{"compound": "3C-SiC crystal (F-43m) with 3.0×10²¹ indium atoms per cubic centimeter incorporated on 6.25% of its carbon sites", "system": "neutral dopants on a regular lattice, r2SCAN cell of the dopant-free crystal, SOC off", "method": "LAK on r2SCAN geometries", "remark": "not checked against measurements; the valence band edge is ill-defined", "computed band centre of the minority-spin In p impurity band in the band gap above the VBM [eV]": 1.67, "computed minimum energy of the minority-spin In p impurity band in the band gap, measured from the valence-band edge [eV]": 1.18, "computed highest energy of the minority-spin In p-like gap state above the top of the valence band [eV]": 2.12, "occupation of the In p level in the gap, minority spin [%]": 66, "In character of the minority-spin In p level in the band gap [%]": 31}